According to MACE-MPA-0+D3(BJ) (machine-learned potential), Ta$_{4}$PbCd$_{3}$O$_{14}$ (R$\bar{3}$m) has a volume of 13.3 Å³ per atom.
At the PBEsol level, SrSe$_{2}$ (C2/c) shows a volume of 28.0 Å³ per atom.